First-principles data

Suzuki phase MnNa6Cl8, -1.5% uniaxial strain along [110] by PBEsol (remark: doubtful) → mean electron mass 6.82 electron masses
FeI2, 2D sheet by WC → work function 4.80 eV
tetragonal Fe2Ta2Hf2C (I-4m2) by PBE → energy of formation -0.34 eV per atom
L12 GaPt3 by LAK → calculated band gap 0.00 eV
orthorhombic ordered Mg0.4Cd0.6O (Imm2) by optB88-vdW → hole mass (harmonic mean over directions) 1.526 m_e
NbW2MoS8 (P3m1), -1.5% biaxial strain in the (0001) plane by rev-vdW-DF2 → volume 17.8 Å³ per atom
CuAu-ordered GaAlAs2 (P-4m2) by PET-OMat-S (machine-learned potential) → bulk modulus 63 GPa
MgZn2-type Fe2Sc, +1% biaxial strain in the (0001) plane by PET-OMat-S (machine-learned potential) → energy relative to the unstrained cell 1.579 meV/atom, mean in-plane stress, positive in tension 1.812 GPa
rocksalt ZnO (Fm-3m) by PBE0 → calculated smallest direct gap 4.864 eV [experiment: ZnO (P63mc): band gap 3.3 eV (298 K)]
tetragonal NiPd2Si6 (I4/mmm) by PET-OMat-S (machine-learned potential) → volume 15.3 Å³ per atom
trigonal MoW3Se7Te (P3m1), +3% uniaxial strain along [1-100] by rev-vdW-DF2 → volume 21.6 Å³ per atom
orthorhombic BiSnCuAg (Pmm2) by PET-OMat-S (machine-learned potential) → bulk modulus 60 GPa
hexagonal Al2ScB3N6 (P-6m2) by r²SCAN+D3(BJ) → density of states within about 0.4 eV of the Fermi level 0.108 states/eV per atom
monoclinic Sn2ZrSe6 (C2/m) by optB88-vdW → energy of formation -0.63 eV per atom
hexagonal MoTiNb2Ta2N6 (P-6) by r2SCAN → volume 11.1 Å³ per atom
rhombohedral V2In3As3 (R32) by PBE → density of states within about 0.2 eV of the Fermi level 0.482 states/eV per atom, spin polarisation near the Fermi level 23.57 %, largest spin moment on one atom 1.848 μB
tetragonal SiPb (I-4m2) by PW91 → energy of formation 0.55 eV per atom
tetragonal ordered Mn3Sn0.5Ge0.5 (P4/mmm) by SevenNet-l3i5 (machine-learned potential) (remark: not the ground state; without LO-TO splitting) → top optical phonon 269 cm⁻¹
hexagonal ZnGeN2 (P-6m2) by PBEsol → density of states within about 0.2 eV of the Fermi level 0.221 states/eV per atom, mean Fermi velocity 3.317 10⁵ m/s
monoclinic Os2BSb (P21), on the lattice of Fe2BSb by PBE → density of states within about 0.2 eV of the Fermi level 0.566 states/eV per atom
trigonal AlGa2P3 (P3m1) by PBEsol → calculated band gap 1.45 eV
2H-WSe2 (P63/mmc), +2% biaxial strain in the (0001) plane by LDA → lowest optical phonon at the zone centre (negative if imaginary) 24.39 cm⁻¹
La5LuO9 (Cm) by PBEsol → volume 15.5 Å³ per atom
Ti2TaVS8 (Cmm2), +0.5% biaxial strain in the (100) plane by PBEsol → volume 18.8 Å³ per atom